ZrSiC2 (P3m1) / PET-OMAD-S (machine-learned potential) / V/N 13.2 Å³/atom
Sr2SnHfO6 (Fm-3m) / r2SCAN meta-GGA (remark: doubtful: it includes the strain energy of another functional's geometry) / formation enthalpy -3.13 eV atom⁻¹
α-iron sesquioxide / optB88-vdW (remark: doubtful: the run may have ended in a false, metastable or unconverged electronic or spin state) / highest spin magnetic moment among all atomic sites 3.050 μ_B [measured: ordered moment = 5 μB (α, corundum, for Fe, approximate, neutron diffraction)]
B2 CoFe (Pm-3m) / DFT (PBEsol) (remark: without LO-TO splitting) / highest-frequency Γ mode without LO–TO splitting 249 1/cm